DFT results

| Compound | Space group | Functional | Remark | Ratio of bulk to shear moduli (K/G) | Compressional wave velocity [km/s] | Transverse sound velocity [km/s] | Mean sound speed [km/s] | θ_D [K] | Minimal lattice thermal conductivity (k_min) [W/m-K] |
|---|---|---|---|---|---|---|---|---|---|
| CaSc5In3 | P6_3/mcm | r2SCAN | metallic, and in good metals electrons carry most of the heat | 1.49 | 5.03 | 3.00 | 3.32 | 342 | 0.74 |
| LaMnNiSi2 | I-4m2 | r2SCAN | metallic, and in good metals electrons carry most of the heat | 1.63 | 5.82 | 3.38 | 3.75 | 431 | 1.0 |
| IrGaSn | I4/mmm | r2SCAN | metallic, and in good metals electrons carry most of the heat | 2.86 | 4.27 | 2.09 | 2.34 | 260 | 0.65 |
| Sr2MgSn | Fm-3m | r2SCAN | metallic, and in good metals electrons carry most of the heat | 1.42 | 3.74 | 2.25 | 2.49 | 230 | 0.44 |